{"formula": "wz-Al0.75Sc0.25N with a cation-site Lu concentration of 8.33%", "case": "cell and ions relaxed to zero stress, one Al32Sc12Lu4N48 SQS cell, single ferroelectric domain", "xc": "HSE", "remark": "not checked against measurements", "piezoelectric constant e33 [C/m²]": 2.42, "piezoelectric constant e31 [C/m²]": -0.73, "piezoelectric constant e15 [C/m²]": -0.26, "piezoelectric constant e31,f of a clamped film [C/m²]": -2.16}